When Ba2CdSe2F2 [P-4m2, No. 115] is calculated with Hartree-Fock, the median energy of the optical transitions is 13.72 eV. When Pb3Cl2Br4 [P-3m1, No. 164] is calculated with rev-vdW-DF2 (remark: doubtful: it relaxed to a cell whose proportions differ from the given one's by over 8%), the median energy of the optical transitions is 5.264 eV and the hole mass (harmonic mean over directions) is 2.143 m_e. When anatase (titanium dioxide) (uniaxially strained by -1% along [100]) is calculated with DFT-PBEsol, the median energy of the optical transitions is 5.403 eV, the energy relative to the unstrained cell is 0.897 meV/atom and the uniaxial stress, positive in tension is -2.379 GPa. We ran rev-vdW-DF2 on SbNO2F6 [Cmmm, No. 65] and found that its median energy of the optical transitions is 9.242 eV. When ScInC3N6 [Cm, No. 8] (in the unit cell of YScC3N6) is calculated with DFT-r2SCAN, the median energy of the optical transitions is 6.347 eV. We ran TPSS on strontium metatantalate [P4/mmm, No. 123] ((001) biaxial strain, ε = +2%) and found that its median energy of the optical transitions is 5.992 eV, its energy relative to the unstrained cell is 14.16 meV/atom and its mean in-plane stress, positive in tension is 8.146 GPa. We ran DFT-PBEsol on BaSrO4 [C2/m] (at 8 GPa) and found that its median energy of the optical transitions is 9.795 eV. We ran DFT-PBEsol on HfTiGe2O8 [I-4] (+0.8% biaxial strain in the (001) plane) and found that its median energy of the optical transitions is 7.043 eV, its energy relative to the unstrained cell is 1.754 meV/atom and its mean in-plane stress, positive in tension is 3.920 GPa. We ran DFT-PBEsol on Pb4GaTaO8 [Cmmm, No. 65] (in the unit cell of Ba4GaTaO8) and found that its median energy of the optical transitions is 5.104 eV. When zinc silicon phosphide [Pna21, No. 33] (uniaxially strained by +0.75% along [100]) is calculated with DFT-PBEsol, the median energy of the optical transitions is 4.277 eV, the energy relative to the unstrained cell is 0.448 meV/atom and the uniaxial stress, positive in tension is 1.092 GPa. We ran r2SCAN0 on LaAlSe2 [Cm] and found that its median energy of the optical transitions is 5.322 eV. When CdSnBr6 [R-3, No. 148] (in the unit cell of CdOsBr6) is calculated with DFT-r2SCAN, the median energy of the optical transitions is 6.747 eV. We ran LAK on In2Al5P6As [R3m] and found that its median energy of the optical transitions is 5.261 eV. We ran r2SCAN+rVV10 on cadmium oxide [Fm-3m, No. 225] and found that its median energy of the optical transitions is 5.682 eV. We ran r2SCAN+D3(BJ) on TeSe3O8 [Pm] (+2% uniaxial strain along [010]) and found that its median energy of the optical transitions is 7.034 eV, its energy relative to the unstrained cell is 2.044 meV/atom and its uniaxial stress, positive in tension is 2.523 GPa. When Ca3SnF2 [Cmcm, No. 63] (pressure: 1 GPa) is calculated with optPBE-vdW, the median energy of the optical transitions is 2.205 eV.